DFT results

1. monoclinic ZrO2 [P21/c], Mg on Zr's site next to a vacancy of O, charge +1, spin 1/2, on the O site with 3 Zr at a mean 2.09 Å, about C1 symmetry, nucleus: Zr with 7 O at 2.09 to 2.34 Å, 3.9 Å from the atom with the most spin: PBEsol on HSE06 geometries (remark: this charge is never the stable one; the sign means little, as η is near 1) quadrupolar coupling constant of ⁹¹Zr -32.1 MHz
2. α-cristobalite SiO2(101) with 4.9 single silanols per nm², band of the bend of OH bonded to Hf (mixed with the torsion of OH bonded to Si; one mode per cell) at the reacting site after the step Hf-O-H* + HfCl4 → Hf-O-HfCl3* + HCl (earlier: HfCl4 binds at O-H and loses Cl as HCl, then H2O replaces the grafted group's Cl with OH, releasing HCl (three times)), 1.6 nm² cell: rev-vdW-DF2 (remark: such values missed their lab check in r2SCAN+rVV10; the product may have lower forms) ω_harm 469 1/cm
3. zircon-type HfSiO₄, lanthanum substituting for hafnium neighboring phosphorus substituting for silicon (La_Hf–P_Si), charge 0, atom: O with 1 P at 1.53 Å, 1 Hf at 2.24 Å and 1 La at 2.51 Å, 1.5 Å from the defect: PBEsol ΔSCF on r²SCAN geometries (remark: such values missed their lab check) ΔE_B(O 1s) relative to the perfect crystal 0.81 eV
4. Ag at the (11-21)[1-100] symmetric tilt grain boundary in hcp Ru, substituting for Ru, 4.77 solute atoms per nm²: LAK + Landauer transport (remark: the same calculation in r2SCAN missed its lab check on pure metals' clean boundaries; may not be converged) solute-induced increase in specific grain boundary resistance 0.313 fΩ m², area-normalized resistance 0.711 fΩ m², R̄ 52.8 %, Landauer conductance per unit cross-sectional area 0.7428 ×10¹⁵ S/m²
5. a Ga vacancy with added H near the interface of amorphous HfO2 on amorphous InGaZnO4, 1.0 Å into the amorphous InGaZnO4 from interface 1: HISS (remark: one site in one model; one charge is only metastable; the glass itself may hold the carrier; includes a wider rearrangement of the stack; the same calculation in HSE06 missed its lab check) thermodynamic transition level ε(0/-1) relative to the valence band maximum of amorphous InGaZnO₄ 4.38 eV
6. gas-phase silylation Ir(hfac)(CO)2 + SiH4 → Ir(SiH3)(CO)2 + Hhfac, Hhfac: hexafluoroacetylacetone (enol), hfac: hexafluoroacetylacetonate: r²SCAN-D4//ωB97X-D3(BJ) (remark: not checked against measurements) H(TS) − ΣH(isolated starting reactants) at 298 K for step 1 of 2 on the singlet path 45.2 kJ/mol
7. zinc-blende AlAs [F-43m], vacancy of Al next to interstitial H, charge -2, C3v symmetry, local vibrational mode: the 2nd highest of 2, a bend or wag of H across its bond to As, 2-fold degenerate: DFT-r2SCAN harmonic vibrational wavenumber 532 1/cm, harmonic mode frequency ω (64-site supercell, Brillouin zone sampled at one point) 517 1/cm
8. hydroxylated α-Al₂O₃ (0001) with a bridging OH density of 15.3 nm⁻², reaction O-H* + O-Ta(NtBu)(NEt2)2* → (O)2Ta(NtBu)(NEt2)* + HNEt2 (later ligand exchange; following O-H* + Ta(NtBu)(NEt2)3 → O-Ta(NtBu)(NEt2)2* + HNEt2; the grafted Ta is bonded to one O and two OH of the surface), in-plane supercell area of 1.37 nm²: r²SCAN+rVV10 position of the slab's highest filled level on the vacuum scale prior to the reaction step -4.64 eV, E_LUMO of the slab vs. vacuum (before the step) -0.91 eV, surface-normal dipole of the simulation cell at the TS minus that of the surface before reaction (positive outwards) -0.01 e Å